Simulation summary

Zn5S2Se2Te [R3m], -1.5% biaxial strain in the (10-10) plane by r2SCAN+D3(BJ) → calculated band gap 0.82 eV